{"formula": "the gas-phase dissociative ionization e⁻ + Hf(MeCp)(NMe2) → Hf(NMe2) + MeCp⁺ + 2 e⁻", "xc": "ωB97M-V//ωB97X-D3(BJ)", "remark": "not checked against measurements; a ground state's spin is unsure; spin-contaminated", "thermochemical threshold at 0 K [eV]": 12.13}